Calculations on the titanium bismuth arsenide Ti$_2$BiAs (P6$_3$/mmc, hexagonal) with r2SCAN meta-GGA yield an E$_f$ of -0.68 eV/atom.
With r2SCAN+rVV10, we obtain for GaZr$_6$CsSi$_9$Te$_2$ (Pmm2, orthorhombic) an E$_f$ of -0.78 eV/atom.
Calculations on NaMg$_5$Cr$_4$Si$_5$O$_{24}$As (I-4c2, tetragonal) with r2SCAN+U yield an E$_f$ of -2.75 eV/atom.
Calculations on Ra2Ba2O(O2)3 (P4/nmm) with HSE06 hybrid DFT yield an E$_f$ of -1.93 eV/atom.
Calculations on Al$_3$SbTe$_3$ (P6$_3$mc, hexagonal) with r2SCAN+rVV10 yield an E$_f$ of -0.40 eV/atom.
Calculations on the mercury tin selenide HgSn$_{11}$Se$_{22}$ (P-1, triclinic) with r2SCAN+rVV10 yield an E$_f$ of -0.41 eV/atom.
Calculations on KBa$_2$YC$_4$N$_8$ (P422, tetragonal) with r2SCAN meta-GGA yield an E$_f$ of -0.84 eV/atom.
With r2SCAN meta-GGA, we obtain for YPtAu$_2$ intermetallic (Pmmn, orthorhombic) an E$_f$ of -0.84 eV/atom.
Calculations on the lanthanum tantalum sulfide La$_3$TaS$_7$ (P6$_3$, hexagonal) with r2SCAN meta-GGA yield an E$_f$ of -2.05 eV/atom.
Calculations on KPtBi intermetallic (I4/mmm, tetragonal) with r2SCAN+rVV10 yield an E$_f$ of -0.26 eV/atom.
Calculations on PbMg2O4 (Fd-3m) with r2SCAN meta-GGA yield an E$_f$ of -2.13 eV/atom.
With r2SCAN+U, we obtain for Mg4Ti7O13(BO3) (P1) an E$_f$ of -3.05 eV/atom.